Computed values

Sr₂K₂NiO₂Te₂ (I4/mmm, No. 139) / PBEsol+DMFT (remark: not the ground state) / largest long-lived d-shell local moment in the paramagnetic state: 1.893 Bohr magnetons / largest instantaneous d-electron local moment: 1.924 Bohr magnetons
Zr₃Ti₂Zn (P4/mmm, No. 123) / PBEsol+DMFT / largest long-lived d-shell local moment in the paramagnetic state: 0.238 Bohr magnetons / largest instantaneous d-electron local moment: 1.659 Bohr magnetons / quasiparticle mass enhancement: 1.103
AgCo₇ (P4/mmm, No. 123) / PBEsol+DMFT / largest long-lived d-shell local moment in the paramagnetic state: 1.174 Bohr magnetons / largest instantaneous d-electron local moment: 1.734 Bohr magnetons / quasiparticle mass enhancement: 2.897
Ti₄AgZn (P4/mmm, No. 123) / PBEsol+DMFT / largest long-lived d-shell local moment in the paramagnetic state: 0.127 Bohr magnetons / largest instantaneous d-electron local moment: 1.689 Bohr magnetons / quasiparticle mass enhancement: 1.187
VCo (Pm-3m, No. 221) / PBEsol+DMFT / largest long-lived d-shell local moment in the paramagnetic state: 0.820 Bohr magnetons / largest instantaneous d-electron local moment: 1.989 Bohr magnetons / quasiparticle mass enhancement: 2.230
Ti₅VAl₂C₄ (P-3m1, No. 164) / PBEsol+DMFT / largest long-lived d-shell local moment in the paramagnetic state: 0.123 Bohr magnetons / largest instantaneous d-electron local moment: 1.740 Bohr magnetons / quasiparticle mass enhancement: 1.109
W₂MoGeC₄ (P3m1, No. 156), on the lattice of W2MoSiC4 / PBEsol+DMFT / largest long-lived d-shell local moment in the paramagnetic state: 0.190 Bohr magnetons / largest instantaneous d-electron local moment: 1.751 Bohr magnetons / quasiparticle mass enhancement: 1.059
Ti₃ZnCo₂ (P4/mmm, No. 123) / PBEsol+DMFT / largest long-lived d-shell local moment in the paramagnetic state: 0.363 Bohr magnetons / largest instantaneous d-electron local moment: 1.677 Bohr magnetons / quasiparticle mass enhancement: 1.453
TiV₂Ga₃ (Cmmm, No. 65) / PBEsol+DMFT / largest long-lived d-shell local moment in the paramagnetic state: 0.260 Bohr magnetons / largest instantaneous d-electron local moment: 1.862 Bohr magnetons / quasiparticle mass enhancement: 1.304
Rb₂KPdCl₅F (Cm, No. 8) / PBEsol+DMFT / largest long-lived d-shell local moment in the paramagnetic state: 0.694 Bohr magnetons / largest instantaneous d-electron local moment: 1.163 Bohr magnetons
HfTiN₂ (R-3m, No. 166) / PBEsol+DMFT / largest long-lived d-shell local moment in the paramagnetic state: 0.120 Bohr magnetons / largest instantaneous d-electron local moment: 1.445 Bohr magnetons / quasiparticle mass enhancement: 1.167
VPtAl2 (P4/mmm) / PBEsol+DMFT / largest long-lived d-shell local moment in the paramagnetic state: 1.144 Bohr magnetons / largest instantaneous d-electron local moment: 2.189 Bohr magnetons / quasiparticle mass enhancement: 2.128
Ba2RuN2 (I4/mmm) / PBEsol+DMFT / largest long-lived d-shell local moment in the paramagnetic state: 0.041 Bohr magnetons / largest instantaneous d-electron local moment: 1.332 Bohr magnetons
Au₂PdSn (R3m, No. 160), on the lattice of Au2CuSn / PBEsol+DMFT / largest long-lived d-shell local moment in the paramagnetic state: 0.015 Bohr magnetons / largest instantaneous d-electron local moment: 0.650 Bohr magnetons / quasiparticle mass enhancement: 1.009
L12 CrPt₃, +0.75% biaxial strain in the (001) plane / PBEsol+DMFT / largest long-lived d-shell local moment in the paramagnetic state: 3.550 Bohr magnetons / largest instantaneous d-electron local moment: 3.789 Bohr magnetons
TiTaSi (P4/nmm, No. 129) / PBEsol+DMFT / largest long-lived d-shell local moment in the paramagnetic state: 0.118 Bohr magnetons / largest instantaneous d-electron local moment: 1.628 Bohr magnetons / quasiparticle mass enhancement: 1.119
WC-type molybdenum phosphide, -2% biaxial strain in the (11-20) plane / PBEsol+DMFT / largest long-lived d-shell local moment in the paramagnetic state: 0.068 Bohr magnetons / largest instantaneous d-electron local moment: 1.709 Bohr magnetons / quasiparticle mass enhancement: 1.089
LaRu₂Si₂N (I4/mmm, No. 139) / PBEsol+DMFT / largest long-lived d-shell local moment in the paramagnetic state: 0.043 Bohr magnetons / largest instantaneous d-electron local moment: 1.419 Bohr magnetons / quasiparticle mass enhancement: 1.109
L21 NbCo₂Al, +1.6% biaxial strain in the (001) plane / PBEsol+DMFT / largest long-lived d-shell local moment in the paramagnetic state: 0.594 Bohr magnetons / largest instantaneous d-electron local moment: 1.711 Bohr magnetons / quasiparticle mass enhancement: 2.113
TiMnAlGa (I4/mmm) / PBEsol+DMFT / largest long-lived d-shell local moment in the paramagnetic state: 2.471 Bohr magnetons / largest instantaneous d-electron local moment: 2.906 Bohr magnetons
VZnSe₂ (P-4m2, No. 115) / PBEsol+DMFT / largest long-lived d-shell local moment in the paramagnetic state: 2.821 Bohr magnetons / largest instantaneous d-electron local moment: 3.059 Bohr magnetons
RuPdZnGa (F-43m) / PBEsol+DMFT / largest long-lived d-shell local moment in the paramagnetic state: 0.111 Bohr magnetons / largest instantaneous d-electron local moment: 1.408 Bohr magnetons / quasiparticle mass enhancement: 1.185
AuPd (Pmma), on the lattice of AuAg / PBEsol+DMFT / largest long-lived d-shell local moment in the paramagnetic state: 0.037 Bohr magnetons / largest instantaneous d-electron local moment: 0.631 Bohr magnetons / quasiparticle mass enhancement: 1.069
HfRuFe₄ (F-43m, No. 216) / PBEsol+DMFT / largest long-lived d-shell local moment in the paramagnetic state: 1.430 Bohr magnetons / largest instantaneous d-electron local moment: 2.216 Bohr magnetons / quasiparticle mass enhancement: 3.141
HfNbP₂ (R3m, No. 160) / PBEsol+DMFT / largest long-lived d-shell local moment in the paramagnetic state: 0.091 Bohr magnetons / largest instantaneous d-electron local moment: 1.728 Bohr magnetons / quasiparticle mass enhancement: 1.047
Ti₆Au₄InPb (I4/mmm, No. 139) / PBEsol+DMFT / largest long-lived d-shell local moment in the paramagnetic state: 0.466 Bohr magnetons / largest instantaneous d-electron local moment: 1.726 Bohr magnetons / quasiparticle mass enhancement: 1.447
CoC₂N₂S₂ (C2/m, No. 12), at 1.5 GPa / PBEsol+DMFT / largest long-lived d-shell local moment in the paramagnetic state: 2.760 Bohr magnetons / largest instantaneous d-electron local moment: 2.820 Bohr magnetons
rocksalt titanium carbide, +1.5% uniaxial strain along [001] / PBEsol+DMFT / largest long-lived d-shell local moment in the paramagnetic state: 0.000 Bohr magnetons / largest instantaneous d-electron local moment: 1.484 Bohr magnetons / quasiparticle mass enhancement: 1.039
Ti3Rh (Pm-3n) / PBEsol+DMFT / largest long-lived d-shell local moment in the paramagnetic state: 0.225 Bohr magnetons / largest instantaneous d-electron local moment: 1.643 Bohr magnetons / quasiparticle mass enhancement: 1.220
Sc₃CoPd₂ (P4/mmm, No. 123) / PBEsol+DMFT / largest long-lived d-shell local moment in the paramagnetic state: 0.308 Bohr magnetons / largest instantaneous d-electron local moment: 1.440 Bohr magnetons / quasiparticle mass enhancement: 1.263
Ru₄Al₉In₃ (P2/m, No. 10) / PBEsol+DMFT / largest long-lived d-shell local moment in the paramagnetic state: 0.056 Bohr magnetons / largest instantaneous d-electron local moment: 1.375 Bohr magnetons / quasiparticle mass enhancement: 1.056
MgFePt₂ (P4/mmm, No. 123), +1% biaxial strain in the (001) plane / PBEsol+DMFT / largest long-lived d-shell local moment in the paramagnetic state: 2.826 Bohr magnetons / largest instantaneous d-electron local moment: 2.971 Bohr magnetons